Calculated properties

| formula | system | functional | remark | nuclear quadrupole coupling constant C_Q of ¹⁷O [MHz] | EFG tensor asymmetry |
|---|---|---|---|---|---|
| a-InGaZnO4 | O atom (of a hydroxyl; neighbours Ga at 1.90 Å (which has 4 O), In at 2.32 Å (6 O); H at 0.982 Å; 0.98 Å from the defect) at interstitial H (charge -1; as a hydroxyl; nearest metals Ga at 2.4 Å, Zn at 2.6 Å, In at 2.8 Å, Ga at 3.1 Å and Zn at 3.3 Å) | DFT (r2SCAN) | such values missed their lab check; a learned potential made the glass; metals trap two of the electrons, and in HSE06 such forms are almost never as stable as charge +1; includes a lasting rearrangement of the glass | 7.29 | 0.62 |